DFT results

Within r2SCAN+rVV10, Sb8TeSe2 (C2/m, no. 12) is found to have a ΔE_mix vs. R-3m Sb8Te3 and R-3m Sb8Se3 of 8.047 meV per atom.